Simulation summary

## Cu5ScS in P4/mmm, tetragonal, keeping the ScPd5S lattice
HSE06 results
calculated VBM–CBM gap: 0.00 eV